Computed values

Formula  Symmetry  System  Theory  Remark  Result
silylated SiO2 (α-cristobalite, (101) face) with 2.4 –OSi(CH₃)₃ and 2.4 residual OH per nm²  -  C atom (in a molecule with no bond to the surface; bonded to 3 C and Hf; one of 2 alike) of intact adsorbed Hf(MeCp)2Me(OMe), 0.61 nm⁻² coverage  r2SCAN ΔSCF on r2SCAN+rVV10 geometries  not checked against measurements; one of several forms of this termination  core-level C 1s binding-energy shift (relative to C bonded to 3 C and Hf in gaseous Hf(MeCp)2Me(OMe)) -0.90 eV; initial-state part of the C 1s shift (relative to C bonded to 3 C and Hf in gaseous Hf(MeCp)2Me(OMe)) -0.26 eV; final-state (screening) part of the C 1s shift (relative to C bonded to 3 C and Hf in gaseous Hf(MeCp)2Me(OMe)) -0.64 eV
In-Ga-Zn oxide (amorphous, 10:1:1 metal atomic ratio)  -  O atom (bonded to 4 In at 2.15 to 2.24 Å), no defects, quench #5  LAK on r2SCAN geometries  such values missed their lab check; a learned potential made the glass  quadrupole coupling C_Q of ¹⁷O -1.09 MHz
gas-phase ligand exchange Ir(Me-amd)(CO)2 + BH3 → IrH(CO)2 + BH2N(C(CH3)(NCH3))(CH3)  -  Me-amd: N,N'-dimethylacetamidinate  ωB97X-D3(BJ)  -  reaction entropy at 298 K and 1 bar 32.4 J/(mol K)
hydrolytic Si–N scission by the acid H3O⁺(aq) in a Si(NH2)3-NH2 cluster representing silicon nitride  -  4 extra explicit H2O, [etchant] = 1 M, associative pathway  r2SCAN-D4/SMD//B3LYP-D4  this method missed its lab check  Gibbs energy of the reactant complex relative to the separated reactants (25 °C) -32.6 kJ/mol; Gibbs energy of the first transition state relative to the separated reactants (Si-O forms, 25 °C) -13.3 kJ/mol; Gibbs energy of the second intermediate relative to the separated reactants (adduct, 25 °C) -30.6 kJ/mol; Gibbs energy of the third intermediate relative to the separated reactants (adduct, 25 °C) -99.8 kJ/mol; Gibbs energy of the fourth intermediate relative to the separated reactants (adduct, 25 °C) -101.3 kJ/mol; Gibbs energy of the fourth transition state relative to the separated reactants (Si-N breaks, 25 °C) -59.5 kJ/mol
reaction TaH3(NH3)Cp2* → TaH3Cp2* + NH3* on N-terminated ε-TaN(10-11)  -  -  rev-vdW-DF2  this method puts whole depositions too far uphill; an adsorbate's ring lies on the surface, and has nearly left its metal  reaction energy (each species adsorbed separately) -1.56 eV
cassiterite (tin dioxide)  -  nearest-neighbor Zn_Sn–N_O pair, charge 0, spin 1/2, about C1 symmetry, nucleus: Zn with 5 O at 1.92 to 2.22 Å, part of the defect, 2.46 Å from the atom with the most spin  PBEsol on HSE06 geometries  the isotropic part lacks core polarization  isotropic ⁶⁷Zn hyperfine coupling a -4.83 MHz; axial ⁶⁷Zn hyperfine coupling b (A∥ = a + 2b) -2.96 MHz
beta-silicon carbide  -  Au_Si center, 3C polytype, charge +1, spin 1, about C1 symmetry, nucleus: C with 4 Si at 1.88 to 1.89 Å, 2.92 Å from the atom with the most spin, mean of 3 alike  r2SCAN on HSE06 geometries  the ground state is unsure; in a test radical the isotropic part was over 25% off the all-electron value  isotropic ¹³C hyperfine coupling a 8.28 MHz; axial ¹³C hyperfine coupling b (A∥ = a + 2b) 2.08 MHz
2H-aluminum nitride  -  Al_N center, net magnetization 2 μB (q = 0), 1 μB (q = -1)  DD-r2SCAN  -  transition level above valence band (0/-1) 4.59 eV; transition level below conduction band (0/-1) 2.05 eV
amorphous In-Zn mixed oxide with a molar In-to-Zn ratio of 1:2  -  O atom (bonded to 2 In and 2 Zn; 3.38 Å from the defect) at an O vacancy (charge +2; the missing O was bonded to 4 Zn; nearest metals Zn at 2.0 Å, Zn at 2.1 Å, Zn at 2.3 Å, Zn at 2.5 Å and Zn at 3.5 Å)  r2SCAN meta-GGA  such values missed their lab check; a learned potential made the glass; includes a lasting rearrangement of the glass  quadrupole coupling C_Q of ¹⁷O -1.97 MHz; field-gradient asymmetry η 0.56
CF3C(O)O* dissociation to CF2C(O)O* + F* on O/Ir(111) with 5.8 O atoms/nm²  -  surface cell area 1.03 nm²  RPBE//rev-vdW-DF2  -  activation barrier from the adsorbed reactant 2.54 eV; reverse activation barrier from the separately adsorbed products 1.31 eV; energy of the transition state less that on the clean surface, both relative to the gas 0.87 eV
wurtzite gallium nitride  #186  K_Ga center, charge +1, spin 3/2, about Cs symmetry, nucleus: Ga with 4 N at 1.95 Å, 2.79 Å from the atom with the most spin  r2SCAN on HSE06 geometries  a state with opposed spins is lower; the ground state is unsure  quadrupole coupling eQVzz/h of ⁶⁹Ga -1.07 MHz; net spin on the atom (in its Voronoi cell) -0.004 electrons
AbC AcB-stacked SnSSe on SnSe2, with SnSSe ordered S-Sn-Se from the bottom  -  anion positions in capital letters, lowest plane first, strained to remove the lattice mismatch  r2SCAN+rVV10  not checked against measurements  valence band maximum relative to the vacuum above (at 0.24 of the way from Γ to M) -5.981 eV; share of the valence band maximum on layer 1 from the bottom 100 %; share of the valence band maximum on layer 2 from the bottom 0.00 %; conduction band minimum relative to the vacuum above (at M) -5.167 eV; share of the conduction band minimum on layer 1 from the bottom 10 %; share of the conduction band minimum on layer 2 from the bottom 90 %
hydroxylated m-HfO2(001) (7.6 μ-OH per nm²)  -  band of the O-H stretch of weakly hydrogen-bonded OH bonded to two Hf (one mode per cell) at the reacting site before the step O-H* + (O)2HfCl2* → (O)3HfCl* + HCl (earlier: HfCl4 binds at O-H and loses Cl as HCl, then the grafted group loses Cl as HCl to another O-H; one surface proton had also moved), cell area 1.1 nm²  GGA-PBEsol  not checked against measurements  infrared intensity (per cell, field normal to the surface) 37 km/mol
CHOH* on CH2CHCHCH2-precovered Mo(110), 1.8 CH2CHCHCH2 nm⁻²  -  surface cell area 1.12 nm²  rev-vdW-DF2  the layer has a lower arrangement that the search missed  shortest bond from adsorbate C to surface Mo 2.17 Å; shortest bond from adsorbate H to surface Mo 1.92 Å; C-H bond length within the adsorbate 1.19 Å; C-O bond length within the adsorbate 1.41 Å; O-H bond length within the adsorbate 0.98 Å
amorphous In-Zn mixed oxide with a molar In-to-Zn ratio of 1:5  -  O atom (bonded to 2 In and 1 Zn at 1.91 to 2.13 Å), no defects, quench #5  r2SCAN with semicore states  such values missed their lab check; a learned potential made the glass  quadrupole coupling C_Q of ¹⁷O 4.36 MHz
single Co atom adsorbed at a close-packed step of Rh(100)  -  -  r2SCAN+rVV10  this method missed its lab check on barriers; the program warned about an electronic state; the slab's magnetism may be an artefact  hopping barrier on the upper terrace 0.857 eV; hopping barrier along the step's foot 0.603 eV; barrier for descending the step by a hop, from its upper edge 1.188 eV; Ehrlich-Schwoebel barrier by a hop (descent saddle less terrace saddle) 0.443 eV; barrier for descending the step by exchange, from its upper edge 1.050 eV; Ehrlich-Schwoebel barrier by exchange (descent saddle less terrace saddle) 0.305 eV
boron nitride  #216  N primary knock-on atom (PKA), 184-atom simulation box at 0 K, one trajectory at recoil energy 35.7 eV, 4 bonded B neighbours, knock-on along [-0.2 -1 -0.57] at 29° to the direction towards one of them, B atom 1.4 Å forward along the recoil axis and 0.8 Å off it  r2SCAN molecular dynamics  -  number of vacant B sites left 0.00; number of vacant N sites left 1; number of atoms left out of place (interstitial, shifted or on another element's site) 2; number of atoms that took a like atom's site 0.00; final distance of the struck atom from its site 2.2 Å
the reaction HCOOH* → COOH* + H* on Ru(10-15) precovered with 1.8 PhEt per nm²  -  1.69 nm² cell, PhEt: ethylbenzene  harmonic transition-state theory on r2SCAN+rVV10//rev-vdW-DF2  the same calculation in rev-vdW-DF2 missed its lab check on clean surfaces' barriers; any barrier to entering the layer is left out; the saddle is mainly another motion than the bond's breaking  log10 of the reaction probability per collision from the gas (300 °C, if the layer doesn't block it) 0.0
tantalum trialuminide  #139  D022 structure, shear on the (110) plane in the [1-10] direction, remaining stresses relaxed to zero  r2SCAN meta-GGA  -  stiffness of the softest long-wavelength acoustic wave (at 10.5% shear strain) 64.7 GPa; stiffness of the softest long-wavelength acoustic wave (at 14% shear strain) 44.8 GPa
monoclinic zirconia  #14  nearest-neighbor Cl_O–C_O pair, charge 0, spin 1/2, on the O site with 4 Zr at a mean 2.21 Å and the O site with 3 Zr at a mean 2.09 Å, about C1 symmetry, nucleus: Zr with 5 O at 2.06 to 2.26 Å, 1 C at 2.31 Å and 1 Cl at 2.43 Å, 2.31 Å from the atom with the most spin  PBEsol on HSE06 geometries  this charge is never the stable one; the isotropic part is numerically unsure by about 3 MHz; the isotropic part lacks core polarization  isotropic ⁹¹Zr hyperfine coupling a -6.93 MHz
In-Ga-Zn oxide (amorphous, 1:4:1 metal atomic ratio)  -  O atom (bonded to 1 In and 2 Ga; 2.74 Å from the defect) at an O vacancy holding two H (charge +2; as one H on metal and a hydroxyl; the missing O was bonded to 3 Ga and 1 Zn; nearest metals Ga at 1.8 Å, Ga at 2.0 Å, Ga at 2.4 Å, Zn at 2.7 Å and Ga at 3.5 Å)  HSE06 on r2SCAN geometries  such values missed their lab check; a learned potential made the glass  quadrupole coupling C_Q of ¹⁷O 4.00 MHz
germanium vacancy (V_Ge) in the vicinity of the Ge(001)-HfO2 interface  -  Ge side of interface 1 (upper Ge(001) face adjoining HfO2), depth 1.8 Å, site with 4 Ge neighbors  HSE06 hybrid DFT  one site in one model; one charge is only metastable; includes a wider rearrangement of the stack; not converged with the cell's size; this method missed its lab check; includes rebonding  mass-weighted displacement ΔQ between the charge states (-2/-4) 29.5 amu^½ Å
fivefold site of GaF3(01-12)  -  top Ga atom (originally bonded to 5 F) carrying 1 OH (the surface has 1 F fewer), 2.01 nm² surface cell  r2SCAN+rVV10  -  Bader charge of the Ga atom 2.18 e; total Bader charge of the ligands -0.61 e; outward displacement of the Ga atom 0.02 Å; length of the Ga atom's shortest bond to the surface 1.84 Å; number of the Ga atom's remaining bonds to the surface 4
In-Ga-Zn oxide (amorphous, 1:1:4 metal atomic ratio)  -  O atom (bonded to 1 Ga and 2 Zn at 1.85 to 1.92 Å), no defects, quench #5  r2SCAN with semicore states  such values missed their lab check; a learned potential made the glass  quadrupole coupling C_Q of ¹⁷O 5.94 MHz
a-InGaZnO4 at a low density of 5.24 g/cm³  -  O atom (neighbours Zn at 1.95 Å (which has 4 O), Zn at 2.06 Å (4 O), In at 2.13 Å (5 O), In at 2.26 Å (4 O); 3.2 Å from the defect) at an O vacancy holding one H (charge 0; as H on metal; the missing O was bonded to 2 In and 1 Ga; nearest metals Ga at 2.0 Å, In at 2.3 Å, In at 2.9 Å, Ga at 3.0 Å and In at 3.5 Å)  HSE06 on r2SCAN geometries  a learned potential made the glass; it may ionize in a larger cell; this form is never the stable one in HSE06  net s spin on the atom (in its PAW sphere) 0.013 electrons; net p spin on the atom (in its PAW sphere) 0.048 electrons
quartz-type germanium dioxide  -  nearest-neighbor Y_Ge–P_Ge pair, charge +1, spin 1/2, about C1 symmetry, nucleus: O with 1 Ge at 1.81 Å and 1 Y at 2.48 Å, with the most spin  HSE06 hybrid DFT  a lower, rearranged state exists  net p spin on the atom (in its PAW sphere) 0.730 electrons
wurtzite ZnO  P63mc  P on O's site, net spin 1 μB at charge +6 and 0 μB at charge +5  HSE06 hybrid DFT  it has rearranged away from the named sites; the same atoms are lower as another defect; an unsure charge correction  mass-weighted displacement ΔQ between the charge states (+6/+5) 8.73 amu^½ Å; largest displacement of an atom between the charge states (+6/+5) 0.64 Å
isolated Br atom on free-standing 1L h-BN with a hexagonal six-atom pore whose 6 rim atoms are each bonded to one H  -  -  r2SCAN+rVV10  r2SCAN+rVV10 missed the one such barrier measured; the atom probably desorbs more easily than it passes  barrier to pass through the sheet from where it lands 1.40 eV
surface step H2* → 2 H* over mixed Co/Si-terminated CoSi(100) carrying 17.9 H per nm²  -  surface cell area 1.17 nm²  r2SCAN+rVV10//rev-vdW-DF2  the same calculation in rev-vdW-DF2 missed its lab check on clean surfaces' barriers; getting through the layer probably has a higher barrier; the slab's lower magnetic state isn't used; the top lies below the separated reactants or products  activation barrier from the adsorbed reactant -0.02 eV; reverse activation barrier from the separately adsorbed products 0.12 eV; energy of the transition state relative to the gas-phase reactant -0.08 eV
SiO2 on polar-face GaN  -  added O atom (bonded to 4 Ga at 1.98 to 2.22 Å; 1.4 Å into the GaN from the interface at the Ga face (0001) of GaN) at an N vacancy with added O (charge 0; spin moment 1 μB; 1.4 Å into the GaN from the interface at the Ga face (0001) of GaN) in a stack  HSE06 ΔSCF  atoms' shifts narrowly missed their lab check; one small model of the interface; the mean of any spin-split line; includes this model's interface dipole  core-level O 1s binding-energy shift (relative to the mean line inside the amorphous SiO2 without the defect) -0.19 eV
rutile (titanium dioxide)  -  Fe_Ti center, charge -1, spin 5/2, about D2h symmetry, nucleus: Ti with 6 O at 1.90 to 2.05 Å, 3.51 Å from the atom with the most spin, mean of 4 alike  r2SCAN on HSE06 geometries  not checked against measurements  quadrupole coupling eQVzz/h of ⁴⁷Ti -14.2 MHz
amorphous In-Zn mixed oxide with a molar In-to-Zn ratio of 1:1  -  O atom (bonded to 3 In and 1 Zn; 3.08 Å from the defect) at interstitial H (charge -1; as a hydroxyl; nearest metals Zn at 2.3 Å, In at 2.5 Å, Zn at 2.5 Å, Zn at 2.7 Å and In at 3.0 Å)  r2SCAN meta-GGA  such values missed their lab check; a learned potential made the glass; it may ionize in a larger cell; metals trap two of the electrons, and in HSE06 such forms are almost never as stable as charge +1; includes a lasting rearrangement of the glass  quadrupole coupling C_Q of ¹⁷O 1.41 MHz; field-gradient asymmetry η 0.64